First-principles data

| compound | symmetry | system | functional | result |
|---|---|---|---|---|
| monoclinic NiPd3AgCuIn2 | No. 6 | - | DFT-PBEsol | cell parameter a 5.537 Å; b-axis lattice constant 4.501 Å; cell length c 5.587 Å; calculated density 10.68 g/cm3; average nearest-neighbor distance 2.687 Å; average distance from Ni to its 12 nearest neighbors 2.769 Å |
| tetragonal NbCo2 | No. 141 | - | DFT-PBE | cell parameter a 4.757 Å; cell length c 6.727 Å; calculated density 9.196 g/cm3; average nearest-neighbor distance 2.515 Å; average distance from Nb to its 16 nearest neighbors 2.820 Å |
| trigonal TaNbSSe3 | No. 156 | - | PBE+D3(BJ) | cell parameter a 3.394 Å; cell length c 12.10 Å |
| HfZrO4 | P21/m | - | DFT-PBE | cell parameter a 6.370 Å; b-axis lattice constant 3.607 Å; cell length c 6.373 Å |
| trigonal In2AlPAs2 | No. 156 | - | DFT-PBE | cell parameter a 4.206 Å; cell length c 10.31 Å |
| rhombohedral Nb2CO | No. 166 | - | DFT-PBEsol | cell parameter a 3.154 Å; cell length c 15.61 Å |
| hexagonal WMoSe4 | No. 187 | substitutional In impurity at the W site (InW), substitution level 1/4 | rev-vdW-DF2 | cell parameter a 3.376 Å; cell length c 12.90 Å; mean distance between the dopant and its 6 nearest neighbours 2.683 Å; change in cell volume per atom 3.147 % |
| tetragonal Fe2Co2PtNi3 | No. 99 | substitutional Ga impurity at the Co site (GaCo), substitution level 1/8 | DFT-PBE | cell parameter a 3.636 Å; cell length c 7.202 Å; mean distance between the dopant and its 12 nearest neighbours 2.596 Å; change in cell volume per atom 0.813 % |